Computed values

When interstitial C near the interface between nitrided SiO2 and the polar faces of 4H-SiC (0.6 Å into the amorphous SiO2 from interface 2, the C face, (000-1), of 4H-SiC against nitrided SiO2, bonded to 1 C + 3 Si at charge +2, bonded to 1 C + 2 Si at charge -4) is calculated with TASK (remark: one site in one model; includes a wider rearrangement of the stack; its depth differs with its charge; the same calculation in HSE06 missed its lab check), the Hubbard U of the defect level, U_eff, with q = +1 as the middle charge state is -0.45 eV.